DFT results

Ti6Ni16Si7 G-phase | DFT-r2SCAN | absorptive part of the interband relative permittivity at 0.5 eV: 103 | absorptive part of the interband relative permittivity at 0.75 eV: 64 | absorptive part of the interband relative permittivity at 1 eV: 38 | absorptive part of the interband relative permittivity at 1.25 eV: 27 | absorptive part of the interband relative permittivity at 1.5 eV: 32 | absorptive part of the interband relative permittivity at 2 eV: 24